Calculated properties

Fr4Sb2S5 [P1] by r2SCAN+rVV10 => V/N 37.7 Å³/atom